Calculated properties

- magnesium oxide, Mg vacancy defect complexed with Mg-site Sc, in its lowest form at each charge: hybrid DFT (HSE06) (remark: not checked against measurements) lowest diagonal component of the elastic dipole tensor in its principal axes, for charge state -1 and a Fermi level at the valence band edge (positive if it swells the crystal) 4.9 eV, intermediate principal value of the force dipole tensor (elastic dipole, positive for dilation of the crystal) in the -1 charge state, EF at the valence band top 5.9 eV, maximum eigenvalue of the elastic dipole tensor Pij for q = -1 and EF = E_VBM (positive = expansive) 6.5 eV
- the aqueous cleavage of the Ge-Ge bond of GeH3-GeH3 (a cluster model of germanium) by F⁻ with NH4⁺, 3 further explicit waters, etchant at 1 mol/L, its parts already together, direct path with no adduct: B3LYP-D4/C-PCM (remark: this method missed its lab check; ωB97M-V's barriers for Ge and SiGe are far above those from measured etch rates) Gibbs free energy rise ΔG (25 °C, between the two barrier-defining points of ωB97M-V) 157.1 kJ/mol
- second transition state in the aqueous oxidation of the Si-Ge bond of Si(OH)2-Ge on an edge of a ten-atom cage cut from silicon and capped with H, as on a (100) face, with Si elsewhere (a cluster model of SiGe) by peracetic acid, 3 further explicit waters, etchant at 1 mol/L, multistep oxidation; at this point: Ge-O forms, Si-Ge breaks and O-O breaks: B3LYP-D4/C-PCM Si–Ge_LG distance (LG: leaving group) 2.489 angstrom, imaginary frequency (absolute value) 272 cm⁻¹
- a-GaZnO (Ga:Zn = 5:1), O atom (bonded to 2 Ga and 1 Zn; 2.32 Å from the defect) at interstitial H (charge -1; as a hydroxyl; nearest metals Ga at 2.4 Å, Ga at 2.5 Å, Zn at 2.8 Å, Ga at 2.9 Å and Ga at 3.0 Å): DFT (r2SCAN) (remark: such values missed their lab check; a learned potential made the glass; metals trap two of the electrons; includes a lasting rearrangement of the glass) electric quadrupole coupling constant C_Q of the O-17 nucleus 4.55 MHz, asymmetry parameter of the nuclear quadrupole interaction 0.10
- deprotonation of [Fe(C10H13N2O8)(H2O)] to [Fe(C10H12N2O8)(H2O)]⁻ and H⁺ in aqueous solution, ligand, in any protonation state: ethylenediaminetetraacetate: ωB97M-V/SMD//B3LYP-D4 with no outer waters and a literature proton hydration energy (remark: this method missed its lab check; the method's mean absolute error on like measurements is 4.1 log units) ionisation constant pKa at 25 °C -4.2, standard reaction Gibbs energy at 25 °C -24.1 kJ/mol
- P21/c-phase Hf0.5Zr0.5O2 with 6.25% of the cation sites taken by La and 3.12% of the anion sites taken by H, stress-free, one quasi-random Hf15Zr15La2O62H2 cell: r2SCAN+rVV10 mass density 7.847 g/cm^3, effective infrared-active mode frequency 343 cm⁻¹
- monoclinic As2Se3 in P21/c, Rh on As's site, on the 4e site with 3 Se neighbours at a mean 2.42 Å, with the pure elements as reservoirs: hybrid DFT (HSE06) (remark: a hybrid suits this metal reservoir poorly; not checked against measurements) formation energy with the Fermi level at midgap 0.00 eV, defect charge state q (EF at midgap) 0.00 e, defect formation energy at the valence band maximum (q = +2) -0.18 eV, defect formation energy at the valence band maximum (q = 0) 0.00 eV, defect formation energy at the valence band maximum (q = -1) 1.49 eV, defect formation energy at the valence band maximum (q = -2) 3.36 eV
- α-cristobalite SiO2(101) with 4.9 single silanols per nm², reaction O-Co(iPr-amd)* + HCOOH → O-Co(O2CH)* + HiPr-amd (co-reactant's ligand exchange; following O-H* + Co(iPr-amd)2 → O-Co(iPr-amd)* + HiPr-amd; the grafted Co is bonded to one O and one OH of the surface; iPr-amd = N,N'-diisopropylacetamidinato), 1.63 nm² cell: r2SCAN+rVV10 (remark: the reference surface isn't in its lowest form; the reference surface relaxed to a lower form) ZPE shift of the forward reaction barrier, from the adsorbed state -0.01 eV, change in the transition-state energy on including ZPE, versus separated reactants 0.00 eV, ZPE contribution to the adsorption energy of the precursor state before reaction 0.01 eV, ΔZPE of reaction (separated reactants → separated products) 0.05 eV
- reaction 22 HfSi(s) + Hf(N(CH3)2)4(g) → 11 HfSi2(s) + 8 HfC(s) + 4 HfN(s) + 12 H2(g): RPBE//rev-vdW-DF2 (remark: this method missed its lab check, putting depositions too far uphill) ΔEel for the reaction -3.01 eV, Gibbs free energy change at 200 °C for gaseous reactants and products each at 1 bar -11.66 eV, Gibbs free energy change at 300 °C for gaseous reactants and products each at 1 bar -12.85 eV, Gibbs free energy change at 400 °C for gaseous reactants and products each at 1 bar -14.09 eV
- aluminum nitride, Al-site Cr, charge +2, spin 1/2, about Cs symmetry, nucleus: Al with 4 N at 1.87 to 1.98 Å, 3.12 Å from the atom with the most spin: hybrid DFT (HSE06) quadrupole coupling constant CQ(²⁷Al) 9.32 MHz, nuclear quadrupole coupling asymmetry η 0.20, site spin magnetisation (Voronoi-cell integration) 0.001 electrons, p-projected spin magnetization within the atom's PAW sphere -0.001 electrons
- reaction Rh(EtCp)(chd)* → Rh(chd)* + (EtCp)* on Rh(111) precovered with 10.2 H per nm², 1.57 nm² cell, chd: 1,3-cyclohexadiene: harmonic transition-state theory on rev-vdW-DF2 (remark: this method missed its lab check on clean surfaces' barriers; DFT didn't follow the whole path; the saddle is mainly another motion than the bond's breaking; may be too fast, as any rise to the separated fragments isn't counted) lg(k_fwd/s⁻¹) at 200 °C 7.0, lg(k_fwd/s⁻¹) at 300 °C 7.9, lg(k_fwd/s⁻¹) at 400 °C 8.5
- wurtzite BeO in P63mc, Pb on Be's site, with the pure elements as reservoirs: r2SCAN with HSE06 band edges (remark: not converged with the cell's size; not checked against measurements) formation energy with the Fermi level at midgap 10.36 eV, defect charge state q (EF at midgap) 0.00 e
- reaction Co(CO)3(NO)(g) + 2 SiCl4(g) + 5 H2(g) → CoSi2(s) + 3 CO(g) + 1/2 N2(g) + 8 HCl(g) + H2O(g): RPBE//rev-vdW-DF2 (remark: this method missed its lab check, putting depositions too far uphill) ΔEel for the reaction 4.48 eV, Gibbs free energy change at 200 °C for gaseous reactants and products each at 1 bar 1.19 eV, Gibbs free energy change at 300 °C for gaseous reactants and products each at 1 bar 0.51 eV, Gibbs free energy change at 400 °C for gaseous reactants and products each at 1 bar -0.17 eV
- Cl-covered Ge(001)-2×1, reaction GeH4(g) + Cl* → GeH3* + HCl(g) (exchange with a surface group; the two bonds swap partners) at a surface Ge atom, 2.56 nm² cell: rev-vdW-DF2//r2SCAN+rVV10 (remark: not checked against measurements) pre-reaction adsorption energy, negative when bound -0.11 eV, reaction energy with both reactants and products at infinite separation 0.00 eV, reaction energy from separated reactants to adsorbed products, before desorption -0.06 eV, E_des of the gaseous product 0.06 eV
- HfSiO4 in I41/amd, B on Si's site next to Ti on Hf's site, in its lowest form at each charge: hybrid DFT (HSE06) (remark: not checked against measurements) trace of the relaxation volume tensor for q = -1, EF at the VBM -11.3 Å3, relaxation volume of the defect with charge -1, electron chemical potential at the CBM -15.2 Å3, strain derivative of the defect formation energy, dE_f/dε, for biaxial tension in the (001) plane, q = -1, EF at the VBM 227 meV/%, strain sensitivity of the defect formation energy under [100] uniaxial tensile stress, signed minimum over orientations (q = -1, Fermi level at VBM) 106 meV/%, formation energy change per unit tensile strain under [100] uniaxial stress, highest value over orientations, q = -1, EF at the valence band maximum 110 meV/%
- m-hafnium oxide, Hf-site Zr complexed with Hf-site Ti, charge +1, spin 1/2, about C1 symmetry, nucleus: O with 1 Zr at 2.03 Å and 2 Hf at 2.07 to 2.15 Å, 2.75 Å from the atom with the most spin: hybrid DFT (HSE06) ¹⁷O principal hyperfine coupling constant (smallest in magnitude) 0.18 MHz, oxygen-17 hyperfine interaction tensor eigenvalue with the middle absolute value 0.37 MHz, ¹⁷O A-tensor eigenvalue of largest magnitude -18.8 MHz, core-polarisation term of the isotropic ¹⁷O HFCC 5.25 MHz
- perovskite-phase BaZrO3 with 2 scandium substituted for zirconium and 1 oxygen vacancy for every 8 formula units, lowest arrangement found, stress-free, space group Amm2, pseudocubic axes a ≤ b ≤ c, single domain at 0 K and fixed strain: DFT-PBEsol (remark: the same calculation in r2SCAN+rVV10 missed its lab check; functionals disagree on whether it's polar; its symmetry isn't settled) average static dielectric constant 46.3, zero-frequency relative permittivity along a 43.5, static relative permittivity along the b axis 43.5, static dielectric tensor component εcc 51.9
- 4H-SiC (P63mc) with O on 2.78% of the Si sites (1.3×10²¹ cm⁻³), periodic array of neutral dopants, site beside 4 C (hexagonal), at the undoped r2SCAN lattice, site symmetry m, no spin-orbit coupling: TASK on r2SCAN geometries (remark: not checked against measurements; another form is close in energy, and other methods may prefer it) shift on doping of the fourth-lowest level into which the valence band edge splits (minority spin) 0.232 eV, spectral weight of the fourth-lowest level into which the valence band edge splits (minority spin) 34 %
- amorphous In-Ga-Zn-O (In:Ga:Zn = 3:1:1), Zn atom (bonded to 6 O at 2.00 to 2.39 Å), defect-free, quenched sample 8: r2SCAN with semicore states (remark: such values missed their lab check; a learned potential made the glass) ⁶⁷Zn quadrupolar coupling constant C_Q -17.6 MHz
- platinum silicide in Pnma, MnP-type structure, axes b < a < c, in shear on (010) along [100], other stresses relaxed: DFT (r2SCAN) (remark: in r2SCAN the structure is unstable, or nearly so, even before it's strained) normal strain εn across the shear plane at γ = 21% 1.8 %, normal strain εn across the shear plane at γ = 24.5% 2.1 %, normal strain εn across the shear plane at γ = 28% 2.3 %, normal strain εn across the shear plane at γ = 29.8% 2.1 %
- a single Ge adatom on W(211): DFT-PBEsol shortest distance to an W atom at the transition state of the lowest-barrier hop 2.60 angstrom, saddle-point height over the outermost atom of the clean surface, lowest-energy hopping path 1.36 angstrom, q_Bader at the saddle point of the easiest hop -0.28 e, Hirshfeld spin moment (absolute value) of the diffusing adatom at the top of the lowest hopping barrier 0.00 μ_B
- a CuInP2S6-type monolayer of CuGaP2S6, in a form that is antipolar, with alternate rows of cells reversed, on the polar form's lattice: r2SCAN+rVV10 (remark: not checked against measurements) energy difference from the polar phase -47.8 meV per 10-atom cell
- reaction Al(CH3CH(CH2)CH3)(CH3O)* → Al(CH3CH(CH2)CH3)* + CH3O* on Al-terminated D023-ZrAl3(110): RPBE//rev-vdW-DF2 (remark: this method puts whole depositions too far uphill) surface reaction energy ΔE, each adsorbate in its own cell 0.14 eV
- Cl_O in amorphous In-Ga oxide (In:Ga = 1:5), at an O site originally bonded to Ga at 1.87 Å, Ga at 1.91 Å, Ga at 1.92 Å: DD-PBE0 (remark: a learned potential made the glass; not checked against measurements; one site in one model; includes a lasting rearrangement of the glass) Fermi level, counted upwards from the conduction band minimum, at which the ion takes two electrons and parts into a neutral O vacancy and a distant ion (charge +1) -0.21 eV
- divanadium nitride in P-31m, added W atom, having taken the site of one V, which it pushed off: DFT (r2SCAN) W Bader charge -0.10 e, magnetic moment on the W atom 0 μ_B, defect relaxation volume 17.3 Å3, minimum W-N distance 2.04 angstrom, minimum W-V distance 2.60 angstrom
- β-Ga2O3 in C2/m, K on Ga's site, charge +2, spin 2, on the Ga site with 4 O at a mean 1.84 Å, about C1 symmetry, nucleus: O with 2 Ga at 1.85 to 1.87 Å and 1 K at 2.29 Å, 3.77 Å from the atom with the most spin: hybrid DFT (HSE06) (remark: a lower, rearranged state exists; the ground state is unsure) ¹⁷O A_iso -16.8 MHz, axial component of the ¹⁷O hyperfine tensor, (A∥ − A_iso)/2 -25.3 MHz, site spin magnetisation (Voronoi-cell integration) 0.635 electrons, site-projected net spin of s character (PAW sphere) 0.013 electrons, p-projected spin magnetization within the atom's PAW sphere 0.534 electrons
- substrate-free ZrO2 film with a thickness of 8 cation layers, cut parallel to the (011) plane of the polar Pca21 crystal, polar axis c, bare: r2SCAN+rVV10 (remark: this method missed its lab check; it may have no barrier to the lower form; only metastable) cation interlayer relaxation Δd_1,2 vs. bulk (counted from the P+ surface) -25.2 %, cation interlayer relaxation Δd_2,3 vs. bulk (counted from the P+ surface) 15.1 %, cation interlayer relaxation Δd_3,4 vs. bulk (counted from the P+ surface) -5.7 %, cation interlayer relaxation Δd_4,5 vs. bulk (counted from the P+ surface) 15.3 %, cation interlayer relaxation Δd_5,6 vs. bulk (counted from the P+ surface) -16.7 %, cation interlayer relaxation Δd_6,7 vs. bulk (counted from the P+ surface) 15.5 %
- amorphous In-Ga-Zn-O (In:Ga:Zn = 2:1:3), Zn atom (bonded to 4 O; 3.65 Å from the defect) at an O vacancy (charge +2; the missing O was bonded to 1 In, 1 Ga and 2 Zn; nearest metals Zn at 2.2 Å, Ga at 2.3 Å, Zn at 2.4 Å, In at 2.6 Å and Zn at 3.4 Å): DFT (r2SCAN) (remark: not checked against measurements; a learned potential made the glass; without the cell's charged background, about 0.2 eV higher per unit of positive charge; with the core hole its sign may differ) initial-state zinc 1s core-electron binding energy minus its mean value in the film without defects -0.33 eV, change in the atom's initial-state Zn 1s binding energy on introducing the defect -0.23 eV
- Ru(0001), with a quarter layer of O in hcp hollows (2×2), band of the Hf-O stretch of O bonded to Hf and two Ru (one mode per cell) at the reacting site after the step HfCl4 → HfCl3* + Cl*, 1.0 nm² cell: r2SCAN+rVV10 (remark: such values missed their lab check in r2SCAN+rVV10; the product may have lower forms) band position (harmonic approximation) 590 cm⁻¹
- layered hexagonal (held flat) GaN with Zn on 8.33% of the cation sites and Hf on 8.33% of the cation sites, clamped to the wurtzite phase's (0001) plane at -2% biaxial strain, one quasi-random Ga40Zn4Hf4N48 cell: HSE06 on r2SCAN+rVV10 geometries (remark: not checked against measurements) ΔE relative to the wurtzite film 555.1 meV per formula unit
- SiCO glass without hydrogen (carbon content 9 at.%, represented by Si42C10O64), reaction Si-C + HCl → Si-Cl + H-C of one molecule with one Si-C bond, at one 1.88 Å bond picked for a low transition state, with the attacked Si bonded to 2 O and 2 C, and the leaving C to 4 Si at angles of 87°, 109° and 139° to the bond: rev-vdW-DF2 on r2SCAN+rVV10 geometries (remark: not checked against measurements; the glass is a bond-switching model) ΔE(free molecule + empty glass → pre-reaction complex) -0.41 eV
- SiO2 layer on Si0.75Ge0.25(001) strained to match silicon in-plane, Si dangling bond (backed by two Si and one Ge, a centre of the Pb family) near the interface, 0.9 Å into the Si0.75Ge0.25 from interface 1, total charge 0, reaction: Si-H + H2S → Si-SH + H2: HISS (remark: one path at one site in one model; the reactants have a lower arrangement; not checked against measurements) energy of the reaction's starting structure, taking the isolated uncharged passivated site plus H2S in vacuum as zero 0.95 eV